Simulation summary

Crystal; Space group; Case; Theory; Remark; Result; measured
SrLiSb; P63/mmc; -; optPBE-vdW; -; lowest zone-center optical phonon frequency (negative if imaginary) 76.28 cm-1; -
C8H6N2O2Te4; P-1; (010)-plane biaxial strain: -2%; r²SCAN+D3(BJ); -; average volume per atom 14.2 Å³/atom; -
manganese difluoride; I4/mmm; -; PBEsol; -; "volumetric mass density 4.540 g cm⁻³; mean nearest-neighbour distance 2.227 Å; cell length a 3.629 Å; unit-cell edge length c 5.161 Å; average Mn-site bond length (8 nearest neighbors) 2.227 Å"; MnF2 (tetragonal, P42/mnm): density = 3980 kg/m³, or 3.98 g/cm³ (298 K)
orthorhombic ZnSiN2; Pna21; -; v2-sregTM; -; median energy of optical transitions 8.798 eV; -
potassium monoxide; P4_2/mnm; -; DD-PBE0; -; theoretical direct gap Eg,dir 2.783 eV; -
ordered Cd0.75Hg0.25S; Amm2; (010)-plane biaxial strain: -0.75%; mBJ; -; "strong optical absorption onset E_onset at 10 μm⁻¹ 3.152 eV; R at 589 nm 16.87 %; index of refraction at 589 nm 2.394; Im(ñ) at 589 nm 0.026; index of refraction at 193 nm 2.264; Im(ñ) at 193 nm 1.102"; -
Hf2N3Sc; P-3m1; -; PET-OMAD-S (machine-learned potential); -; "isotropic shear modulus μ (Hill approximation) 168.3 GPa; isotropic Young's modulus in the Voigt–Reuss–Hill (VRH) scheme 407.1 GPa; c11 451.0 GPa; c12 114.2 GPa; c13 138.6 GPa; c33 420.4 GPa"; -
BST 50/50; R3m; -; r2SCAN; -; formation energy from the elements -3.47 eV/atom; -
Pd3In; Pm-3m; -; r2SCAN; -; "cell length a 4.006 Å; volumetric mass density 11.21 g cm⁻³; mean nearest-neighbour distance 2.833 Å"; -
AlCdCl5; Immm; -; HSE06; -; theoretical direct gap Eg,dir 3.034 eV; -
D022 niobium trialuminide; -; (110)-plane biaxial strain: -2%; HISS; -; "density of states N(E) averaged over approximately EF ± 0.2 eV 0.108 states/eV per atom; elastic strain energy 15.23 meV per atom; mean biaxial stress (tension positive) -8.161 GPa"; -
Al5As2Sb3; R-3m; -; PET-OMAD-S (machine-learned potential); -; "c44 41.89 GPa; Poisson's ratio (Hill) 0.304; longitudinal sound speed in the polycrystalline material 4.563 km/s; speed of sound (shear waves, polycrystal) 2.423 km/s; ΘD (elastic) 292.8 K"; -
C4MoNbSi2; P3m1; P3m1 ordered phase, 10% dissimilar pairs; HSE06; doubtful: it includes the strain energy of another functional's geometry; formation energy from the elements 0.12 eV/atom; -
CuIr5; P4/mmm; -; r2SCAN; -; "cell length a 2.719 Å; unit-cell edge length c 11.29 Å; volumetric mass density 20.39 g cm⁻³; mean nearest-neighbour distance 2.674 Å"; -
AgTi2; Cmmm; -; vdW-DF-cx; -; net spin moment 0.17 μB per atom; -
CsTcF6; R-3m; -; MACE-MPA-0 (machine-learned potential); without LO-TO splitting; highest Γ-point phonon frequency 616 cm-1; -
I6MgSr2; C2/m; -; r²SCAN+D3(BJ); -; me* 0.42 m_e; -
cadmium aluminum oxide; P2_1/m; (001)-plane biaxial strain: -2%; PBEsol; -; theoretical VBM–CBM gap 2.41 eV; -
disodium chromate; R-3; (0001) in-plane biaxial strain of +1%, no out-of-plane cell relaxation; PBEsol; without LO-TO splitting; highest Γ-point phonon frequency 955 cm-1; -
MoSi2-type AlCr2; -; -1% uniaxial strain parallel to [100]; LDA; -; "density of states N(E) averaged over approximately EF ± 0.2 eV 0.875 states/eV per atom; Fermi-surface average of vF 2.695 10⁵ m/s"; -
CeFeSi; P4/nmm; (001)-plane biaxial strain: +2.25%; PBEsol; -; net spin moment 0.07 μB per atom; -
AgGaSe2; Ibam; -; HSE06+D3; -; theoretical VBM–CBM gap 2.11 eV; AgGaSe2 (I-42d): band gap = 1.8 eV
Pb3Zn4Se7; Cm; -; HSE06; -; average volume per atom 29.0 Å³/atom; -
AgCuZnSiSe4; I-4; -; r²SCAN+rVV10; -; "strong optical absorption onset E_onset at 10 μm⁻¹ 2.133 eV; R at 589 nm 27.00 %; index of refraction at 589 nm 3.090; Im(ñ) at 589 nm 0.451; index of refraction at 193 nm 2.308; Im(ñ) at 193 nm 1.782"; -